interstitial C at the asymmetric 35.4° grain boundary (1 -4 1)/(-11 -4 5) (Σ27) in fcc Ir, site ranked 1 of 148 from the most stable by a learned potential, 1.06 solute atoms per nm² by DFT (PBEsol) (remark: not checked against measurements) -> E_seg relative to the most stable site in bulk Ir (negative if bound) -2.32 eV